| compound | case | theory | remark | result |
|---|---|---|---|---|
| a shorted capacitor of tetragonal (P4mm) BaTiO3 (001) between Ni-ended NiAl(001) electrodes | 16 cation planes thick, ending in TiO2 below and BaO above, CsCl-type NiAl strained to fit the film, abrupt single-domain model, polarized toward the top interface | r2SCAN+rVV10 | not checked against measurements; a band edge is near the Fermi level in r2SCAN+rVV10, so carriers may spill into the film | thickness-direction zero-field polarization of the structure midway through the film 34.0 μC/cm²; electric displacement at the centre of the film 34.0 μC/cm² |
| amorphous InGaZnO$_4$ with a low mass density of 5.24 g cm⁻³ | O atom (bonded to 2 In, 1 Ga and 1 Zn at 1.93 to 2.28 Å), sample 4, generated by quenching, no defect introduced | r2SCAN with semicore states | such values missed their lab check; a learned potential made the glass | ¹⁷O quadrupolar coupling constant C_Q -1.63 MHz |
| rocksalt TaC | silicon on the carbon site | PBEsol | not checked against measurements | ΔE$_f$ at a hydrostatic volume change ΔV/V$_0$ = -1.5% 345 meV; ΔE$_f$ at a hydrostatic volume change ΔV/V$_0$ = +1.5% -339 meV; change in defect formation energy at -2% biaxial strain in the (001) plane 806 meV; change in defect formation energy at +2% biaxial strain in the (001) plane -721 meV; change in defect formation energy at -1% strain under uniaxial stress along [100] 171 meV; change in defect formation energy at +1% strain under uniaxial stress along [100] -159 meV |
| an adlayer of C6H6 on Si-terminated TiSi(210) (axes b < c < a) | 1.95 nm² cell | rev-vdW-DF2 | - | φ (coverage 0.5 nm⁻²) 4.28 eV; mean Bader charge per adsorbate at 0.5 per nm² -0.03 e; φ (coverage 1.0 nm⁻²) 4.05 eV; mean Bader charge per adsorbate at 1.0 per nm² -0.04 e; φ (coverage 1.5 nm⁻²) 3.88 eV; mean Bader charge per adsorbate at 1.5 per nm² -0.05 e |